Formula; Symmetry; Case; Method; Remark; Result; lab value
tetragonal BVO; P4/nbm; (100) surface plane, 11.2 Å thick film; r2SCAN+rVV10; -; electron affinity 5.3 eV; -
monoclinic Sn2GeSe6; C2/m; nanosheet, 1 monolayer; r2SCAN+D3(BJ); -; energy of formation -0.3 eV per atom; -
trigonal Zn3HgCd2Te6; P3m1; neutral antisite tellurium on the zinc sublattice (site 1 of 3), 36-atom supercell, elemental reference states; LDA; doubtful: it includes the strain energy of another functional's geometry; defect formation energy 2.1 eV; -
cubic Ru2NbTi; Fm-3m; (110) surface plane, 4.4 Å thick film; PBEsol; -; "mean distance to the nearest neighbour 2.535 Å; distance between the film's outermost nuclei 2.181 Å; shortest distance between two atoms 2.533 Å"; -
gallium(II) selenide; -; mercury at the gallium position in a sheet, 12.5% Hg-doped, at an in-plane biaxial strain of -1%; PBEsol; -; "height between the outermost atoms 5.052 Å; mean distance from the doped site to its 4 nearest neighbours 2.632 Å; change in area per atom 0.000 %"; -
cubic GeSn5N8; F-43m; -; PBEsol; -; lattice constant a 8.917 Å; -
monoclinic B3N2P; Cm; oxygen at the nitrogen position (site 1 of 4), on 1 of 12 sublattice sites; HSE06@PBE; -; "theoretical widest gap near the Fermi level 1.345 eV; theoretical gap between filled and empty levels 1.345 eV; net spin moment of the cell 1 μB; largest spin moment on one atom 0.136 μB"; -
trigonal AlGa2P2As; P3m1; (11-20) surface plane, 5.9 Å thick film; HSE06@PBE; -; theoretical smallest direct gap 1.173 eV; -
1T-platinum diselenide; P-3m1; -; PBE; -; density of states within about 0.2 eV of the Fermi level 0.223 states/eV per atom; -
Sr2Si; Pnma; (010) surface, 5.1 Å film; PBEsol; -; "mean distance to the nearest neighbour 3.033 Å; distance between the film's outermost nuclei 2.839 Å; shortest distance between two atoms 3.033 Å"; -
triclinic SnGeSb4Te8; P-1; -; PBE; -; density of states within about 0.4 eV of the Fermi level 0.446 states/eV per atom; -
cubic barium chloride; Fm-3m; (111) surface plane, 8.5 Å thick film; PBE; -; surface energy 0.2 J/m²; -
trigonal Si3GeO8; P3m1; -; PBE; doubtful: the cell and its end members may not have kept one structure; energy of mixing from SiO2 and GeO2 in the P63/mmc structure 11.36 meV/atom; -
TiS; P63/mmc; (10-10) surface, 13.8 Å film; LDA; -; density of states within about 0.2 eV of the Fermi level 0.863 states/eV per atom; -
orthorhombic Sn2Cu3Au3; Amm2; zinc at the gold position (site 2 of 2), with 16.7% zinc; PBEsol; -; density of states within about 0.4 eV of the Fermi level 0.288 states/eV per atom; -
Zn2PI; R3m; (11-20) surface, 6.0 Å film; HSE06@PBE; -; theoretical band gap 2.8 eV; -
orthorhombic chromium(III) oxychloride; Pmmn; nanosheet, 1 monolayer; vdW-DF-C09; -; mean electron mass 0.89 electron masses; -
orthorhombic InAg3; Fmmm; -; PBE; -; theoretical band gap 0.0 eV; -
monoclinic K6CTe; C2/m; -; PBEsol; doubtful; volume 45 Å³ per atom; -
t-zirconium dioxide; -; (100) surface plane, 10.8 Å thick film; PBE; doubtful: it includes the strain energy of another functional's geometry; surface energy 0.9 J/m²; ZrO2 (tetragonal, P42/nmc): mean surface energy = 0.9 J/m² (nanostructure, surface enthalpy, nanocrystalline samples, area from XRD crystallite size, oxide melt solution calorimetry)
AsP3; R-3m; -; r2SCAN+D3(BJ); doubtful: differences from other cells or methods may come from unequal k-meshes, smearings or other settings; bulk modulus 52 GPa; -
willemite-II Si3N4; I-43d; C substituting for N, 1 in 16; PBE; -; "net spin moment of the cell 1 μB; largest spin moment on one atom 0.222 μB"; -
nickel; -; substitutional cobalt, on 1 of 27 sublattice sites; PBEsol; -; "density of states within about 0.4 eV of the Fermi level 1.466 states/eV per atom; spin polarisation near the Fermi level -67.11 %; largest spin moment on one atom 1.792 μB"; -
rhombohedral Cd2Pb3SeTe4; R-3m; -; MACE-MPA-0 (machine-learned potential); -; volume 32 Å³ per atom; -